DFT results

We ran DFT-PBEsol on NaAlVO4 (space group I-4) and found that its DOS near EF (about ±0.2 eV) is 0.657 states/eV per atom, its spin polarisation near the Fermi level is 100 % and its largest local magnetic moment (spin contribution) is 0.770 μ_B.
When tetragonal ordered Rb₀.₅Na₀.₅Au₂P (space group #82) is calculated with ωB97X, the theoretical Eg (direct) is 4.667 eV.
We ran PBEsol+DMFT on rhombohedral Ti₄Pt (space group #166) (at the lattice parameters of V₄Pt) and found that its theoretical energy gap is 0.00 eV.
When cubic ScZr₃O (space group #221) is calculated with DFT-r2SCAN, the ρ_calc is 5.881 g/cc, the mean distance to the closest neighbouring atom is 2.466 Å, the cell parameter a is 4.555 Å and the mean bond length between the O site and its 6 nearest neighbours is 2.277 Å.